| Formula | Symmetry | Functional | Remark | Result |
|---|---|---|---|---|
| wolframite-type ScTaO4 | P2/c | Boltzmann equation in r²SCAN | - | wave-like tunneling fraction of the lattice thermal conductivity at room temperature from the Boltzmann transport equation with r2SCAN 4.09 %; lattice thermal conductivity anisotropy ratio κ_max/κ_min at room temperature (BTE, r2SCAN) 1.77; lattice contribution to the thermal conductivity along the least conducting axis at room temperature, calculated by solving the BTE with the r²SCAN functional 6.74 W/m·K; mean relative phonon linewidth at room temperature (BTE, r2SCAN) 1.58 %; average lattice thermal conductivity at room temperature (r2SCAN) 9.44 W/m·K |
| MgNiGe2O6 | C2/c | r2SCAN meta-GGA | - | formation enthalpy -1.95 eV atom⁻¹ |
| Ca2InN | Cmcm | r²SCAN, with independent particles | - | optical constant k of the film at 365 nm 2.04; index of refraction of the film at 365 nm 2.00 |
| Sr14Nb6O29(011) surface | P1 | r²SCAN+rVV10 | perhaps lowered by a distortion | surface energy σ 1.01 J/m² |